DFT results

harmonic transition-state theory on rev-vdW-DF2 run on surface reaction CH3CH2CH2_ads → CH3CHCH2_ads + H_ads on single-crystal Mo(110) (remark: this method missed its lab check on barriers) finished: log10 of the forward rate constant in s⁻¹ at 200 °C = 11.5, log10 of the forward rate constant in s⁻¹ at 300 °C = 11.8, log10 of the forward rate constant in s⁻¹ at 400 °C = 12.0, log10(k_rev/s⁻¹) at 300 °C, per site at unit coverages = 6.4
harmonic transition-state theory on rev-vdW-DF2 run on the reaction Rh(acac)(CO)2* → Rh(CH3C(O)CHC(CH2)O)(CO)2* + H* on Rh(111) precovered with 5.7 NH per nm², 1.57 nm² cell, acac: acetylacetonate (remark: this method missed its lab check on clean surfaces' barriers; the barrier may be too high, as the path starts above the reactants' lowest state; may be too fast, as any rise to the separated fragments isn't counted) finished: log10 of the forward rate constant in s⁻¹ at 200 °C = 5.4, log10 of the forward rate constant in s⁻¹ at 300 °C = 6.5, log10 of the forward rate constant in s⁻¹ at 400 °C = 7.2, decadic logarithm of the reactive sticking coefficient at 300 °C in the absence of blocking by the layer = 0.0
harmonic transition-state theory on optB88-vdW//rev-vdW-DF2 run on Langmuir–Hinshelwood step cyclo[C(C(CH2)2)CH(O)CHC(CH2)CHCH](a) + O(a) → cyclo[C(C(CH2)2)CH(O)CHC(CH)CHCH](a) + OH(a) over Ru(0001) (remark: the same calculation in rev-vdW-DF2 missed its lab check on barriers) finished: log10 of the forward rate coefficient in s⁻¹ per surface site at 200 °C, for unit coverages of the reactants = -6.7, log10 of the forward rate coefficient in s⁻¹ per surface site at 300 °C, for unit coverages of the reactants = -3.2, log10 of the forward rate coefficient in s⁻¹ per surface site at 400 °C, for unit coverages of the reactants = -0.7, log10(k_rev/s⁻¹) at 300 °C, per site at unit coverages = 6.6
harmonic transition-state theory on RPBE//rev-vdW-DF2 run on the reaction CH3CH2CH2CH2* → CH3CH2CH2CH* + H* on Ir(111) finished: log10 of the forward rate constant in s⁻¹ at 200 °C = 10.3, log10 of the forward rate constant in s⁻¹ at 300 °C = 10.8, log10 of the forward rate constant in s⁻¹ at 400 °C = 11.1, log10(k_rev/s⁻¹) at 300 °C, per site at unit coverages = 8.6
harmonic transition-state theory on rev-vdW-DF2 run on the reaction CHCCC* → CCC* + CH* on Al-terminated θ-CuAl2(001) (remark: this method missed its lab check on barriers; the surface itself rearranges) finished: log10 of the forward rate constant in s⁻¹ at 200 °C = -3.9, log10 of the forward rate constant in s⁻¹ at 300 °C = -0.9, log10 of the forward rate constant in s⁻¹ at 400 °C = 1.2, log10(k_rev/s⁻¹) at 300 °C, per site at unit coverages = 0.2